| compound | symmetry | case | theory | result |
|---|---|---|---|---|
| MgZnS$_2$ | No. 166 | - | GGA-PBE | compression modulus 81 GPa |
| C (carbon) | - | 2D slab, biaxially strained in plane by -1.2% | GGA-PBEsol | lowest zone-center optical phonon frequency (negative if imaginary) 870.5 cm⁻¹ |